Simulation summary

When Al₂Si₂O₇ (space group No. 15) is calculated with HSE06 hybrid DFT, the computed band gap is 7.19 eV.
When MgZnSi₂P₄ (space group No. 82) is calculated with G₀W₀@r²SCAN (with r²SCAN's spin-orbit coupling added), the computed least direct gap by G0W0 with spin-orbit coupling is 2.22 eV and the computed excess of the least direct gap over the band gap by G0W0 with spin-orbit coupling is 0.00 eV.
When Sc₆Se₂S (space group No. 14) is calculated with r2SCAN meta-GGA, the product of λ and the phonons' mean square energy in r2SCAN is 138 meV², the logarithmic mean energy of the phonons that couple in r2SCAN is 16.2 meV and the depairing current density without defects is 0.00 MA/cm².
When Cu₃V₂O₈ (copper(II) orthovanadate) (space group No. 14) is calculated with Boltzmann equation in r²SCAN+U (remark: without scattering by spins), the ratio of the best direction's lattice thermal conductivity to the worst's at 300 K by the Boltzmann equation in r2SCAN+U is 3.02, the lattice thermal conductivity in its worst direction at 300 K by the Boltzmann equation in r2SCAN+U is 2.49 W/(m K) and the mean lattice thermal conductivity in r2SCAN+U at 300 K is 5.77 W/(m K).
We ran r2SCAN meta-GGA on Y₂W₂O₇ (space group No. 160) and found that its largest atomic moment is 1.00 μB, its magnetisation is 0.00 T and its lead of parallel spins over the best other order is -14 meV per magnetic atom.
We ran r²SCAN+U on LaCu₇O₁₂ (space group No. 204) and found that its shear modulus is 96 GPa and its Young's modulus is 249 GPa.
When TiWB₂ (space group No. 38) is calculated with Meep, on r²SCAN, the wire-grid extinction ratio at 248 nm is 36.6 dB and the wire-grid transmittance at 248 nm is 44 %.
We ran strained cells' stresses (r²SCAN) on CuBeGaSe₃ (space group No. 8) and found that its longitudinal modulus, as AMSET was given it is 123 GPa.
When the (110) surface of CaGdPt4 (space group F-43m) is calculated with r2SCAN meta-GGA, the work function is 3.88 eV.
We ran r2SCAN meta-GGA on SrMg₂Cu₉ (space group No. 194) and found that its magnetic moment is 0.00 μB per atom.
We ran r²SCAN+rVV10 on Ga₂TeSe (space group No. 187) and found that its formation energy is -0.51 eV per atom.
We ran PBEsol with the coupling to phonons on Sc₃Ni₄As₄ (space group No. 71) and found that its Sommerfeld coefficient γ is 10.56 mJ/(mol K²).
We ran r2SCAN meta-GGA on Ho₆PuO₁₂ (space group No. 148) (remark: 4f moments left out; the magnetic order is undecided) and found that its largest atomic moment is 2.05 μB, its magnetisation is 0.09 T and its lead of parallel spins over the best other order is 0.0 meV per magnetic atom.
When Na₂MgSiO₄(0 1 1) surface (space group No. 7) is calculated with r2SCAN meta-GGA (remark: may be polar), the surface energy is 0.99 J/m².
We ran r2SCAN meta-GGA on HfZrC₂ (space group No. 123) and found that its phonon-limited resistivity at 300 K along the best direction is 15.78 μΩ cm.
We ran vdW-DF-cx on TaBSe (space group No. 166) and found that its computed band gap is 0.00 eV.